Compound; Space group; Method; Result
Hf₃SbN; Cmcm, orthorhombic; r²SCAN+rVV10; enthalpy of formation -1.11 eV/atom
RbCuFeS₂; I-4m2, tetragonal; r²SCAN+rVV10; calculated minimum direct band gap 0.61 eV